DFT results

PBEsol predicts that ordered Al0.5Ga1.5NP (space group P3m1, No. 156) (keeping the AlGa3N2As2 lattice) (remark: doubtful: differences from other cells or methods may come from unequal k-meshes, smearings or other settings) has a lowest zone-centre optic mode frequency (negative when imaginary) of 75.11 cm^-1. r2SCAN gives CuAl2Se3I (space group Cm, No. 8) (at a pressure of 2 GPa) a lowest zone-centre optic mode frequency (negative when imaginary) of 40.95 cm^-1, an average ε∞ of 5.918 and a static refractive index n(0) averaged over directions of 2.433. r2SCAN gives LaTeO3F (space group P-1, No. 2) (uniaxial [100] strain of +1%, laterally clamped) a lowest zone-centre optic mode frequency (negative when imaginary) of 36.95 cm^-1, an average ε∞ of 3.049 and a static refractive index n(0) averaged over directions of 1.746. HSE06+D3(BJ) predicts that 3R-NbSe2 (space group R3m, No. 160) (-1.5% [11-20] uniaxial strain) has a lowest zone-centre optic mode frequency (negative when imaginary) of 146.4 cm^-1.